First-principles data

DFT-r2SCAN gives an O vacancy near the interface of amorphous Al2O3 on amorphous SiO2 (2.6 Å into the amorphous Al2O3 from interface 1) (remark: one site in one model; a metastable level in HSE06; the glass itself may hold the carrier; includes a wider rearrangement of the stack; the same calculation in HSE06 missed its lab check) an E(-1/-2) − E_V, with E_V of amorphous Al2O3 of 3.80 eV.